First-principles data

Q: What does LDA give for WRuCuNi (space group Pmmm) (remark: doubtful: it includes the strain energy of another functional's geometry)?
A: The formation energy referenced to the P4/mmm phases of WRuNi2 and WRuCu2 is 5.990 meV per atom.